{"compound": "Ag2 Al1 Ca5", "space_group": "Fmmm", "system": "substitutional Si on the Al site (Si(Al)), 1 in 4", "method": "vdW-DF-cx", "remark": "doubtful: it includes the strain energy of another functional's geometry", "substitution energy [eV]": -0.54}